DFT results

EuOs4B4 in P42/n, Mössbauer signal from 151Eu nuclei / r²SCAN / isomer shift against EuF3 (Eu): -6.5 mm/s / quadrupole coupling (Eu): 16.84 mm/s / field gradient Vzz (Eu): 13.4 ×10²¹ V/m² / field gradient's asymmetry (Eu): 0.00
EuSbO2I in Cmcm, Mössbauer signal from 151Eu nuclei / r²SCAN / isomer shift against EuF3 (Eu): -13.1 mm/s / quadrupole coupling (Eu): 7.47 mm/s / field gradient Vzz (Eu): 5.95 ×10²¹ V/m² / field gradient's asymmetry (Eu): 0.45
EuAg2GeSe4 in I222, Mössbauer signal from 151Eu nuclei / r2SCAN+rVV10 / isomer shift against EuF3 (Eu): -13.7 mm/s / quadrupole coupling (Eu): -7.16 mm/s / field gradient Vzz (Eu): -5.70 ×10²¹ V/m² / field gradient's asymmetry (Eu): 0.08
K2EuI4 in Pbam, 151Eu Mössbauer spectrum / r2SCAN+rVV10 / isomer shift against EuF3 (Eu): -13.7 mm/s / quadrupole coupling (Eu): -6.50 mm/s / field gradient Vzz (Eu): -5.17 ×10²¹ V/m² / field gradient's asymmetry (Eu): 0.71
Eu2BN2Br in R-3m, Mössbauer signal from 151Eu nuclei / r²SCAN / isomer shift against EuF3 (Eu): -11.3 mm/s / quadrupole coupling (Eu): 24.59 mm/s / field gradient Vzz (Eu): 19.6 ×10²¹ V/m² / field gradient's asymmetry (Eu): 0.00
Eu2SI2 in R-3m, Mössbauer signal from 151Eu nuclei / r2SCAN+rVV10 / isomer shift against EuF3 (Eu): -11.7 mm/s / quadrupole coupling (Eu): 0.42 mm/s / field gradient Vzz (Eu): 0.33 ×10²¹ V/m² / field gradient's asymmetry (Eu): 0.00
EuZnB5O10 in P21/c, Mössbauer signal from 151Eu nuclei / r²SCAN / isomer shift against EuF3 (Eu): 0.5 mm/s
EuOsIrSi2 in I-4m2, Mössbauer signal from 151Eu nuclei / r²SCAN / isomer shift against EuF3 (Eu): -6.4 mm/s / quadrupole coupling (Eu): -19.87 mm/s / field gradient Vzz (Eu): -15.8 ×10²¹ V/m² / field gradient's asymmetry (Eu): 0.00